Calculations on N(CH3)2 on Al/Rh-terminated RhAl(110) with 15.8 preadsorbed Al atoms/nm² (slab cell with a surface area of 1.01 nm²) with RPBE//rev-vdW-DF2 (remark: the same calculation in rev-vdW-DF2 missed its lab check on clean surfaces; the surface itself rearranges) yield a formation energy (against CH4(g), NH3(g) and H2(g)) of 1.71 eV and a change in adsorption energy from the clean surface (positive if weaker) of -0.85 eV.
With r2SCAN+rVV10//rev-vdW-DF2, we obtain for Ru(Me-amd)(CO)2 adsorbed on Ru(10-15) precovered with 23.6 B per nm² (1.69 nm² cell, Me-amd: N,N'-dimethylacetamidinate) (remark: the same calculation in rev-vdW-DF2 missed its lab check on clean surfaces; the search may have missed a lower arrangement of the layer) a formation energy (against Ru(s), CH4(g), NH3(g), H2O(g) and H2(g)) of 5.12 eV.
With RPBE//rev-vdW-DF2, we obtain for CHCHCCHCH adsorbed on Ir(100) (remark: the same calculation in rev-vdW-DF2 missed its lab check) a formation energy (against CH4(g) and H2(g)) of 4.92 eV.
With optB88-vdW//rev-vdW-DF2, we obtain for CH2 adsorbed on Si-terminated MnP-type RhSi(011) (axes b < a < c) precovered with 8.8 CH3 per nm² (slab cell with a surface area of 1.58 nm²) (remark: the same calculation in rev-vdW-DF2 missed its lab check on clean surfaces; the layer has a lower arrangement that the search missed; the search may have missed a lower arrangement of the layer) a formation energy (against CH4(g) and H2(g)) of 1.66 eV.
Calculations on NH2N on Rh(100) with r2SCAN+rVV10//rev-vdW-DF2 (remark: the same calculation in rev-vdW-DF2 missed its lab check) yield a formation energy (against NH3(g) and H2(g)) of 0.93 eV.
Calculations on Ni(CO) on Ni-terminated δ-Ni2Si(100) (b < a < c setting) with 5.7 CO nm⁻² preadsorbed (slab cell with a surface area of 1.05 nm²) with rev-vdW-DF2 (remark: this method missed its lab check on clean surfaces) yield a formation energy (against Ni(s), CH4(g), H2O(g) and H2(g)) of 1.05 eV and a change in adsorption energy from the clean surface (positive if weaker) of 0.11 eV.
With HSE06+D3(BJ), we obtain for a near-interfacial O_i defect in the a-HfO2/single-layer WS2 heterostructure (0.1 Å into the monolayer WS2 from interface 1, bonded to 1 S at charge 0, bonded to 1 H + 1 Hf at charge -2, Fermi level at the VBM of monolayer WS2, against O2 molecules) (remark: one site in one model; not checked against measurements) a formation energy (charge 0) of -0.70 eV and a formation energy (charge -1) of 1.26 eV.
Calculations on I-precovered Mo(110) (6.2 I per nm²) with adsorbed BH2 (slab cell with a surface area of 1.12 nm²) with optB88-vdW//rev-vdW-DF2 (remark: the same calculation in rev-vdW-DF2 missed its lab check on clean surfaces) yield a formation energy (against BH3(g) and H2(g)) of -1.61 eV and a change in adsorption energy from the clean surface (positive if weaker) of 0.70 eV.
Calculations on SiCl adsorbed on Ru/Si-terminated CsCl-type RuSi(110) precovered with 14.4 Si per nm² (slab cell with a surface area of 0.97 nm²) with optB88-vdW//rev-vdW-DF2 (remark: the same calculation in rev-vdW-DF2 missed its lab check on clean surfaces; the surface itself rearranges; an adsorbed state may be short-lived) yield a formation energy (against SiH4(g), HCl(g) and H2(g)) of -1.31 eV and a change in adsorption energy from the clean surface (positive if weaker) of 0.14 eV.
With r²SCAN, we obtain for interstitial H in the near-interface region of the Al2O3/As-terminated GaAs(001) system (2.4 Å into the GaAs from interface 2, the lower As-terminated (001) face of GaAs against Al2O3, bonded to 1 As at charge +1, bonded to 1 Ga at charge -1, Fermi level at the VBM of GaAs, against H2 molecules) (remark: one site in one model; not checked against measurements) a formation energy (charge 0) of 1.82 eV.
With r2SCAN+rVV10//rev-vdW-DF2, we obtain for C atom adsorbed on the Si/Ti-terminated (0001) surface of Ti5Si3 (remark: the same calculation in rev-vdW-DF2 missed its lab check; run without spin, with rev-vdW-DF2's change with spin added; the program warned about an electronic state; an adsorbed atom has sunk below the surface) a formation energy (against CH4(g) and H2(g)) of -1.35 eV.
Calculations on Al(dmap) adsorbed on Al/Cu-terminated η2-CuAl(001) (axes b < c < a) (dmap: 1-dimethylamino-2-propoxide) with r2SCAN+rVV10//rev-vdW-DF2 (remark: the same calculation in rev-vdW-DF2 missed its lab check) yield a formation energy (against Al(s), CH4(g), H2O(g), NH3(g) and H2(g)) of 2.45 eV.
With RPBE//rev-vdW-DF2, we obtain for SiH2I on the Si-terminated (110) surface of Mo3Si precovered with 5.9 I/nm² (slab cell with a surface area of 1.35 nm²) (remark: the same calculation in rev-vdW-DF2 missed its lab check on clean surfaces) a formation energy (against SiH4(g), HI(g) and H2(g)) of 0.78 eV.
Calculations on Hf(HF)NF2(ads) on HfN(100) with Hf/N termination with rev-vdW-DF2 (remark: this method missed its lab check) yield a formation energy (against Hf(s), HF(g), NH3(g) and H2(g)) of -5.89 eV.
With rev-vdW-DF2, we obtain for Al(CH3CH(CH2)CH3)(dmap) adsorbed on Al/Cu-terminated θ-CuAl2(101) (dmap: 1-dimethylamino-2-propoxide) (remark: this method missed its lab check) a formation energy (against Al(s), CH4(g), H2O(g), NH3(g) and H2(g)) of 3.93 eV.
With HISS, we obtain for H_i near the a-ZrO2/a-Al2O3 interface (1.9 Å inside a-ZrO2 from interface 2, coordinated by 1 O (q = +1) or 2 Zr (q = -1), E_F = E_V of a-ZrO2, H2 molecule reference) (remark: one site in one model; not checked against measurements) a formation energy (charge +1) of -4.29 eV and a formation energy (charge -1) of 4.82 eV.
Calculations on near-interfacial aluminum vacancy in the Al2O3/Al0.25Ga0.75N(0001) system (0.8 Å into the Al0.25Ga0.75N from interface 1, the Ga face, (0001), of Al0.25Ga0.75N against Al2O3, at a site bonded to 3 N + 1 O, Fermi level at the VBM of Al0.25Ga0.75N, against fcc Al) with r²SCAN (remark: one site in one model; the defect moves or rebonds away from this site; includes a wider rearrangement of the stack; not converged with the cell's size; not checked against measurements) yield a formation energy (charge +4) of 6.03 eV and a formation energy (charge +3) of 5.68 eV.
With r²SCAN, we obtain for an O vacancy near an interface of the Hf0.5Zr0.5O2/SiO2/Si(001) stack (2.7 Å into the amorphous Hf0.5Zr0.5O2 from interface 2, the first interface of SiO2 with Hf0.5Zr0.5O2, at a site bonded to 1 Hf + 2 Zr, Fermi level at the VBM of Si, against O2 molecules) (remark: one site in one model; includes a wider rearrangement of the stack; not converged with the cell's size; a lower structure may be missing; not checked against measurements) a formation energy (charge +2) of 5.36 eV.
Calculations on a-InGaZnO4 with interstitial Cl (at a site where it rests at charge -1 as a chloride ion, with Cl bonded to Zn at 2.39 Å, Ga at 2.57 Å, In at 2.57 Å, Fermi level at the conduction band minimum, against ½Cl2) with DD-PBE0 (remark: a learned potential made the glass; not checked against measurements; one site in one model) yield a formation energy (charge -1) of -0.22 eV.
With HSE06, we obtain for In_Hf point defect close to the interface of amorphous HfO2 on amorphous In3GaZn2O8 (2.1 Å into amorphous HfO2 from interface 2, site bonded to 7 O, E_F at the VBM of amorphous In3GaZn2O8, vs tetragonal In and hcp Hf) (remark: one site in one model; a hybrid's energy for a metal is a doubtful reference; not checked against measurements) a formation energy (charge +1) of 6.45 eV, a formation energy (charge 0) of 8.15 eV and a formation energy (charge -1) of 8.89 eV.
With RPBE//rev-vdW-DF2, we obtain for AlH(N(CH3)3) adsorbed on Al/Ru-terminated RuAl(110) (remark: the same calculation in rev-vdW-DF2 missed its lab check) a formation energy (against Al(s), CH4(g), NH3(g) and H2(g)) of 1.30 eV.
Calculations on interstitial O near the interface of SiO2 on Si0.5Ge0.5(001) strained to Si (2.4 Å into the amorphous SiO2 from interface 1, bonded to 2 Si at charge 0, bonded to 2 Si at charge -2, Fermi level at the VBM of Si0.5Ge0.5, against O2 molecules) with HISS (remark: one site in one model; includes a wider rearrangement of the stack; not converged with the cell's size; its depth differs with its charge; not checked against measurements) yield a formation energy (charge -2) of 0.14 eV.
With rev-vdW-DF2, we obtain for Ta(NH3)Cp(CO)4 adsorbed on N-terminated ε-TaN(10-11) (remark: this method missed its lab check) a formation energy (against Ta(s), CH4(g), H2O(g), NH3(g) and H2(g)) of 8.62 eV.
With optB88-vdW//rev-vdW-DF2, we obtain for atomic O on Al–Co-terminated CoAl(110) in the presence of 6.6 preadsorbed O per nm² (slab cell with a surface area of 0.91 nm²) (remark: the same calculation in rev-vdW-DF2 missed its lab check on clean surfaces) a formation energy (against H2O(g) and H2(g)) of -1.09 eV and a change in adsorption energy from the clean surface (positive if weaker) of -0.17 eV.